Computed values

Calculations on amorphous Ga-Sn-Zn-O (Ga:Sn:Zn = 1:2:4) with r2SCAN (remark: a learned potential made the glass; not checked against measurements) yield a percentage of O atoms with coordination number 2 of 1 %, a percentage of O atoms with coordination number 3 of 52 %, a percentage of O atoms with coordination number 4 of 47 % and a percentage of O atoms with coordination number 5 of 0 %.